First-principles data

formula  symmetry  method  result
tetragonal Sr4Zn3Sb8  #121  r²SCAN+rVV10  unscreened Drude plasma energy 4.28 eV; minimum unscreened ħω_p over polarizations 0.94 eV; position of the lowest plasmon resonance 2.12 eV; transparency bandwidth above the plasmon resonance 0.00 eV; solar absorptance at zero transmittance 48 %; daylight transmittance of a 10 nm film 67 %
hexagonal Zr6InBi2  #189  r²SCAN  unscreened Drude plasma energy 2.07 eV; minimum unscreened ħω_p over polarizations 1.46 eV; position of the lowest plasmon resonance 15.95 eV; plasmonic FOM (−Re ε/Im ε) at 633 nm 0.29; solar absorptance at zero transmittance 46 %; daylight transmittance of a 10 nm film 33 %